First-principles data

DFT-PBEsol gives substitutional W on the Cu site (WCu) in cubic Cu3N (1 of 24 replaced) (remark: doubtful: the moment doesn't fit the electron count, so bands are partly filled on this k-mesh) a total magnetization of the cell of 1.444 μB and a largest local magnetic moment (spin contribution) of 0.512 μB.
r2SCAN+rVV10 gives a neutral Ge-on-Ir antisite defect (GeIr) in GeIrMnTi (space group F-43m) (supercell of 32 atoms) a total magnetization of the cell of 1 μB and a largest local magnetic moment (spin contribution) of 0.284 μB.
DFT (r2SCAN) gives neutral interstitial Ba (Ba_i) in BaCrO6Se (space group C2) (supercell of 27 atoms) a total magnetization of the cell of 8.001 μB and a largest local magnetic moment (spin contribution) of 2.746 μB.
DFT (r2SCAN) gives substitutional Zn on the Mn site (ZnMn) in CrMn3Ta2 (space group R-3m) (Zn doping level: 16.7%) (remark: doubtful: two programs disagree under PBEsol) a total magnetization of the cell of 6.534 μB and a largest local magnetic moment (spin contribution) of 2.461 μB.
CAM-B3LYP predicts that substitutional Se on the Te site (Se_Te) (site 3 of 4) in Mo3Te8V (space group P-6m2) (1 of 24 replaced) (remark: doubtful: the moment doesn't fit the electron count, so bands are partly filled on this k-mesh) has a total magnetization of the cell of 4 μB and a largest local magnetic moment (spin contribution) of 1.893 μB.
DFT-PBEsol predicts that a neutral F vacancy defect (Va_F) (3-fold site) in F4OV2 (space group P-1) (supercell of 28 atoms) (remark: doubtful: it relaxed to a cell whose proportions differ from the given one's by over 8%) has a total magnetization of the cell of 17 μB and a largest local magnetic moment (spin contribution) of 1.633 μB.
TASK predicts that substitutional Bi on the Ge site (BiGe) in thortveitite-type Ge2O7Sc2 (space group C2/m) (1 of 6 replaced) has a total magnetization of the cell of 1 μB and a largest local magnetic moment (spin contribution) of 0.237 μB.
vdW-DF-cx predicts that a neutral O vacancy defect (VO) in K2N6NiO12Pb (space group Fm-3) (supercell of 44 atoms) has a total magnetization of the cell of 4 μB and a largest local magnetic moment (spin contribution) of 1.342 μB.
PBEsol+D3(BJ) gives substitutional Bi on the Zn site (BiZn) (site 3 of 4) in BeTe5Zn4 (space group R3m) (1 of 16 replaced) (remark: doubtful: the moment doesn't fit the electron count, so bands are partly filled on this k-mesh) a total magnetization of the cell of 0.633 μB and a largest local magnetic moment (spin contribution) of 0.131 μB.
TASK predicts that substitutional P on the S site (PS) (next to 2 S) in KS3Tl (space group Cc) (1 of 24 replaced) has a total magnetization of the cell of 1 μB and a largest local magnetic moment (spin contribution) of 0.249 μB.
DFT-PBEsol gives Ge substituting for N in CuPN2 (space group I-42d) (5% Ge) a total magnetization of the cell of 0.978 μB and a largest local magnetic moment (spin contribution) of 0.108 μB.
DFT (r2SCAN) gives substitutional Fe on the W site (FeW) in ordered W0.5Mo0.5Se2 (space group P-6m2) (1 of 4 replaced) a total magnetization of the cell of 2 μB and a largest local magnetic moment (spin contribution) of 2.550 μB.
MS1 predicts that substitutional Ni on the Si site (NiSi) in CN4Si2 (space group Aea2) (Ni doping level: 25%) (remark: doubtful: the moment doesn't fit the electron count, so bands are partly filled on this k-mesh) has a total magnetization of the cell of 3.124 μB and a largest local magnetic moment (spin contribution) of 1.772 μB.
HLE17 gives neutral F at an interstitial site (F_i) in AgAsCaO4 (space group I-4) (supercell of 28 atoms) a total magnetization of the cell of 1 μB and a largest local magnetic moment (spin contribution) of 0.349 μB.
DFT (LDA) gives substitutional K on the Y site (KY) in M-O4TaY (space group C2/c) (1 of 8 replaced) a total magnetization of the cell of 2 μB and a largest local magnetic moment (spin contribution) of 0.577 μB.
DFT (r2SCAN) predicts that a neutral Cs vacancy in CsK2CoO2 (space group I4/mmm) (30-atom cell) has a total magnetization of the cell of 11 μB and a largest local magnetic moment (spin contribution) of 1.884 μB.
DFT (LDA) predicts that substitutional Na on the Ta site (NaTa) (site 1 of 2) in O11SrTa4 (space group P6322) (1 of 8 replaced) has a total magnetization of the cell of 3.998 μB and a largest local magnetic moment (spin contribution) of 0.433 μB.
DFT (r2SCAN) gives substitutional Se on the Al site (SeAl) in Rh2O3(II)-type Al2O3 (1 of 16 replaced) a total magnetization of the cell of 1 μB and a largest local magnetic moment (spin contribution) of 0.321 μB.
DFT (r2SCAN) predicts that substitutional Fe on the Ta site (FeTa) (site 2 of 2) in triclinic BiO4Ta (Fe doping level: 25%) has a total magnetization of the cell of 5 μB and a largest local magnetic moment (spin contribution) of 3.994 μB.
DFT (LDA) predicts that a neutral F vacancy defect (VF) in F2K3NaO6P2 (space group P-3m1) (supercell of 42 atoms) has a total magnetization of the cell of 1 μB and a largest local magnetic moment (spin contribution) of 0.594 μB.
DFT-PBEsol predicts that a neutral C-on-N antisite in CsNiC2N2Br (space group I4/mmm) (28-atom cell) (remark: doubtful: the moment doesn't fit the electron count, so bands are partly filled on this k-mesh) has a total magnetization of the cell of 2 μB and a largest local magnetic moment (spin contribution) of 1.378 μB.
mBEEF gives a neutral Ga-on-As antisite defect (GaAs) in AsGa4P2Sb (space group Pm) (supercell of 32 atoms) (remark: doubtful) a total magnetization of the cell of 0.164 μB and a largest local magnetic moment (spin contribution) of 0.020 μB.
DFT-PBEsol gives neutral O at an interstitial site (O_i) in C4HgN4Rb2 (space group I41/amd) (supercell of 44 atoms) a total magnetization of the cell of 2 μB and a largest local magnetic moment (spin contribution) of 1.543 μB.
optPBE-vdW gives substitutional Ga on the Mn site (GaMn) in Ag2I4Mn (space group P-42m) (1 of 4 replaced) a total magnetization of the cell of 16 μB and a largest local magnetic moment (spin contribution) of 4.238 μB.